DFT results

ordered Ba0.5Ca0.5TiO3 [No. 160] was studied in DFT-PBEsol, where its directionally averaged hole effective mass (harmonic mean) equals 1.238 m_0. Within DFT-r2SCAN, Hf2Zr3O10 [I4/mmm] (+2.25% biaxial strain in the (001) plane) is found to have a directionally averaged hole effective mass (harmonic mean) of 0.711 m_0. HfWO5 [No. 5] (+2.4% (100) biaxial strain) was studied in DFT-r2SCAN (remark: doubtful), where its directionally averaged hole effective mass (harmonic mean) equals 3.178 m_0. Within DFT-PBE, Ca5As3H [P63/mcm] is found to have a directionally averaged hole effective mass (harmonic mean) of 0.193 m_0.